{"formula": "4H-silicon carbide", "case": "Ge hopping between interstitial positions, doubly positive", "xc": "HSE06", "remark": "this method missed its lab check", "migration energy barrier Em within the (0 0 1) plane [eV]": 2.14}
{"formula": "HfO2", "sg": "Pca21", "case": "Au migration by the interstitial mechanism, polar orthorhombic, charge +3", "xc": "r²SCAN", "barrier to migration in the [0 0 1] direction [eV]": 1.91, "two-dimensional migration barrier ΔEm in the (0 1 0) plane (upper limit) [eV]": 2.01, "upper bound for the barrier height of long-range 3-D migration [eV]": 2.98}